Sn2Si6C2Ge5P [Cm], dopants far apart by mBEEF -> DOS near EF (about ±0.4 eV) 0.149 states/eV per atom
lanthanum silver tin germanide La3Ag4Sn2Ge2 [C2/m] by SOGGA -> DOS near EF (about ±0.4 eV) 0.305 states/eV per atom
Zr2In9 intermetallic [P-3], neutral V(In) defect (11-fold site), 33-atom host supercell by DFT (LDA) -> DOS near EF (about ±0.4 eV) 0.432 states/eV per atom
titanium platinum phosphide TiPt5P [P4/mmm] by r2SCAN+D3(BJ)-ATM -> DOS near EF (about ±0.4 eV) 0.580 states/eV per atom
Ti6RuAlC4 [P-6m2] by r2SCAN+rVV10 -> DOS near EF (about ±0.4 eV) 0.368 states/eV per atom
Co2Ag3Cu3 intermetallic [C2/m] by vdW-DF2 -> DOS near EF (about ±0.4 eV) 0.681 states/eV per atom, spin polarisation near the Fermi level -55.85 %, maximum atom-resolved spin moment 1.572 μB
Ge5Si2C9 [Pm], Li(Si) defect (next to 1 C), Li doping level: 25% by DFT-r2SCAN -> DOS near EF (about ±0.4 eV) 0.142 states/eV per atom
A15 V3Ni, W(Ni) defect, 1/8 substitution by TPSS -> DOS near EF (about ±0.4 eV) 1.227 states/eV per atom